Relaxed structures from a DFT study of C on N's site next to Zr on Al's site in AlN (P63mc)

They can include metastable forms, forms that only their symmetry keeps from distorting, and reference structures, such as a clean host or a free molecule. Many lattices were held, and may come from another functional. Learned potentials proposed many of the starting structures, and made any amorphous part.

A supercell with the defect (79 Al, 1 C, 79 N and 1 Zr atoms, charge +1, net moment 1 μB), relaxed in HSE06:
160
Lattice="-12.4285 0 0 6.2142 -5.3817 9.9579 -1.5536 13.4542 0" pbc="T T T"
Al -6.214 1.791 0
Al -3.109 1.794 0
N -10.876 -0.91 1.895
N -7.76 -0.911 1.899
N -4.653 -0.885 1.893
N -1.567 -0.899 1.89
N -9.307 1.748 1.892
N -6.214 1.79 1.901
N -3.108 1.797 1.9
N -0.013 1.75 1.892
N -10.874 4.329 1.863
N -7.772 4.483 1.902
N -4.661 4.483 1.9
N -1.549 4.485 1.901
N -9.193 7.25 1.862
N -6.186 7.185 1.885
N -3.136 7.186 1.885
N -0.128 7.25 1.861
N -10.874 9.857 1.898
N -7.74 9.895 1.89
N -4.663 9.876 1.889
N -1.58 9.894 1.887
Al -10.875 0.877 2.484
Al -7.753 0.875 2.491
Al -4.658 0.901 2.492
Al -1.572 0.88 2.489
Al -9.282 3.513 2.488
Al -0.039 3.514 2.488
Al -6.207 3.579 2.491
Al -3.114 3.583 2.492
Zr -10.875 6.276 2.472
Al -7.693 6.277 2.488
Al -4.661 6.277 2.485
Al -1.628 6.279 2.487
Al -9.28 9.039 2.488
Al -6.202 8.977 2.482
Al -3.12 8.98 2.481
Al -0.041 9.039 2.487
Al -10.873 11.663 2.486
Al -7.749 11.678 2.489
Al -4.666 11.663 2.488
Al -1.569 11.678 2.483
N -9.32 -1.795 4.384
N -6.2 -1.781 4.391
N -3.113 -1.793 4.392
N -0.01 -1.78 4.383
N -7.755 0.883 4.392
N -4.659 0.901 4.396
N -1.569 0.888 4.391
N 1.553 0.887 4.385
N -9.302 3.544 4.38
N -0.02 3.545 4.379
N -6.213 3.582 4.392
N -3.108 3.586 4.392
N -7.728 6.279 4.38
N -4.661 6.275 4.383
N -1.594 6.281 4.379
N -9.296 9.008 4.38
N -6.209 8.97 4.384
N -3.113 8.973 4.383
N -0.025 9.008 4.379
C 1.553 6.277 4.57
Al -7.763 -0.907 4.976
Al -4.655 -0.887 4.989
Al -1.562 -0.899 4.978
Al 1.552 -0.906 4.974
Al -9.31 1.758 4.978
Al -6.21 1.789 4.986
Al -3.111 1.794 4.987
Al -0.012 1.759 4.977
Al 1.553 4.35 5.001
Al -7.766 4.48 4.974
Al -4.661 4.484 4.975
Al -1.555 4.482 4.975
Al -9.209 7.241 5.002
Al -6.189 7.18 4.981
Al -3.132 7.182 4.98
Al -0.112 7.243 5.003
Al -7.744 9.89 4.979
Al -4.662 9.87 4.976
Al -1.576 9.893 4.979
Al 1.553 9.87 4.976
N -6.21 -3.589 6.876
N -3.107 -3.592 6.875
N -0.004 -3.585 6.876
N 3.106 -3.591 6.873
N -7.769 -0.905 6.875
N -4.659 -0.893 6.902
N -1.554 -0.902 6.877
N 1.553 -0.903 6.874
N -6.211 1.79 6.899
N -3.111 1.792 6.899
N 0 1.786 6.874
N 3.107 1.786 6.874
N -7.771 4.485 6.872
N -4.661 4.488 6.874
N -1.55 4.486 6.872
N 1.553 4.464 6.885
N -9.306 7.184 6.886
N -6.21 7.175 6.877
N -3.11 7.175 6.876
N -0.016 7.186 6.886
Al 1.553 6.278 7.44
Al -6.22 -1.799 7.462
Al -3.099 -1.803 7.461
Al 0 -1.794 7.468
Al 3.105 -1.796 7.465
Al -7.774 0.886 7.459
Al -4.66 0.897 7.489
Al -1.548 0.888 7.46
Al 1.553 0.889 7.461
Al -6.214 3.596 7.456
Al -3.107 3.598 7.457
Al -0.01 3.577 7.47
Al 3.116 3.577 7.47
Al -7.757 6.276 7.472
Al -4.66 6.28 7.469
Al -1.563 6.276 7.473
Al -6.212 8.968 7.467
Al -3.106 8.968 7.467
Al -0.003 8.984 7.475
Al 3.107 8.981 7.472
N 1.551 6.279 9.345
N -4.66 -4.488 9.366
N -1.548 -4.491 9.364
N 1.554 -4.48 9.368
N 4.654 -4.486 9.364
N -6.226 -1.807 9.361
N -3.095 -1.809 9.361
N 0.001 -1.797 9.369
N 3.105 -1.796 9.366
N -4.66 0.896 9.449
N -1.541 0.889 9.359
N 1.553 0.891 9.358
N 4.647 0.889 9.357
N -6.218 3.605 9.356
N -3.102 3.605 9.357
N -0.001 3.586 9.364
N 3.107 3.587 9.364
N -7.77 6.284 9.364
N -4.659 6.28 9.368
N -1.55 6.283 9.364
Al -4.66 -0.952 9.911
Al 4.655 -0.903 9.95
Al -6.259 1.82 9.909
Al -3.062 1.82 9.91
Al 0.012 1.794 9.946
Al 3.095 1.794 9.946
Al -4.66 4.49 9.948
Al 1.552 4.49 9.947
Al 4.65 4.496 9.949
Al 0.005 7.179 9.949
Al 3.099 7.174 9.947
Al -6.22 -3.606 9.951
Al -3.101 -3.607 9.95
Al -1.548 -0.904 9.951
Al 1.553 -0.9 9.954
Al -1.543 4.496 9.951
Al -6.215 7.173 9.955
Al -3.103 7.173 9.956
